Computed values

## CoSi [P2_13], unsupported (111) film with a thickness of 0.76 nm, made, asymmetric 12-layer slab, Co-terminated top cut 0.71 Å above the underlying Si layer, ordered O adlayer of 3 atoms nm⁻² on top
DFT-r2SCAN results
remark: magnetic here, unlike the bulk, perhaps spuriously
perpendicular offset Δz of O above the highest-lying atom of the film: 0.74 angstrom
closest contact distance from adsorbed oxygen to any silicon atom: 1.86 angstrom